RuIrZnGa in F-43m, no. 216
functional: DFT (r2SCAN)
imaginary part of the dielectric constant due to interband transitions at 3 eV: 11
imaginary part of the dielectric constant due to interband transitions at 5 eV: 5.7

Ti2IrPd2PtAl2 in P-4m2, no. 115
functional: DFT (r2SCAN)
imaginary part of the dielectric constant due to interband transitions at 3 eV: 12
imaginary part of the dielectric constant due to interband transitions at 5 eV: 10